[r2SCAN+rVV10] a single Ir adatom on Cu(100) under 3% of biaxial tension: energy change on exchange with a surface atom = -1.045 eV
[r2SCAN+rVV10] single Mo adatom on Ir(111) covered by one pseudomorphic Cu layer (remark: the adatom is metastable, as it's lower once it enters or rearranges the surface; it's partly embedded in the top layer; the added element's arrangement is assumed): energy change on exchange with a surface atom = -1.372 eV
[RPBE] a single Ru adatom on Co(0001) with Sn in a quarter of its top layer (remark: the added element's arrangement is assumed): energy change on exchange with a surface atom = -1.025 eV
[r2SCAN+rVV10] isolated Ru adatom on Rh(100) (remark: the program warned about an electronic state; functionals disagree on its spin): energy change on exchange with a surface atom = -0.131 eV
[RPBE] isolated Pt adatom on Ni(110): energy change on exchange with a surface atom = 0.024 eV
[r2SCAN+rVV10] Ru monomer on W(110) with a quarter of the first-layer atoms replaced by Ge (remark: the added element's arrangement is assumed): energy change on exchange with a surface atom = -1.192 eV
[r2SCAN+rVV10] single Mo adatom on Ru(0001) covered by one pseudomorphic Cu layer (remark: the adatom is metastable, as it's lower once it enters or rearranges the surface; it's partly embedded in the top layer; the added element's arrangement is assumed): energy change on exchange with a surface atom = -1.601 eV